First-principles data

PBEsol gives Sb substituting for S in Mg4Se3S (space group Pm-3m) (1 in 4) (remark: doubtful: it includes the strain energy of another functional's geometry) a substitution energy of 3.56 eV.

HSE06@PBE gives a NbTaLi<sub>2</sub>O<sub>6</sub>(11-20) slab (space group R-3) (slab thickness = 5.2 Å) (remark: doubtful: the cells may differ in a second way, such as a distortion that only some of them made, so their differences needn't come from the stated change) a conduction band minimum below the vacuum level of 2.28 eV.

PBE predicts that Ga<sub>4</sub>PN<sub>3</sub> (space group P-43m) has a unit-cell parameter a of 4.799 Å.

PBE predicts that a bcc Nb(111) slab (slab thickness = 10.5 Å) has a work function of 3.82 eV. In experiments on it, the work function is 4.37 eV (single crystal, (111) face, recommended from several methods).

PBEsol gives a RhIr<sub>3</sub>(010) slab (space group C2/m) (slab thickness = 5.4 Å) a work function of 5.01 eV.

rSCAN gives a Ga substitutional on Al in AlScO<sub>3</sub> (space group R32) (1 in every 8 substituted) a calculated max. energy gap near E<sub>F</sub> of 4.891 eV and a calculated energy gap between occupied and unoccupied states of 4.891 eV.

rVV10 gives a two-dimensional structure of rhombohedral BN (N = 4 layers) (remark: doubtful) a conduction band minimum below the vacuum level of 1.47 eV. In the lab, BN (cubic, F-43m) shows an electron affinity of -0.3 eV.

PBE predicts that an AlGaN<sub>2</sub>(100) slab (space group Pmn2<sub>1</sub>) (slab thickness = 9.5 Å) has a conduction band minimum below the vacuum level of 3.53 eV.